First-principles data

C-site vacancy close to the SiO2/4H-SiC interface, model 3 with SiO2 on both polar faces, z = 3.2 Å on the 4H-SiC side of interface 2 (C-face (000-1) 4H-SiC against SiO2), bonded to 4 Si atoms by r²SCAN (remark: one site in one model; a metastable level in HSE06; a nearby site is lower; a lower state of another sort isn't counted; includes a wider rearrangement of the stack; involves a charge that breaks a bond of the interface's own; the same calculation in HSE06 missed its lab check) → transition level above valence band of 4H-SiC (+1/0) 0.90 eV
interstitial C near the interface of Al2O3 on 4H-SiC(0001), 2.8 Å into the amorphous Al2O3 from interface 1, the Si face, (0001), of 4H-SiC against Al2O3, bonded to 1 Al + 2 O at charge +2, bonded to 2 Al + 1 H + 1 O at charge -2 by HISS (remark: one site in one model; a metastable level in HSE06; its rebonding leaves an atom further out short of a bond; the defect moves or rebonds away from this site; the same calculation in HSE06 missed its lab check) → transition level above valence band of 4H-SiC (+1/0) 1.31 eV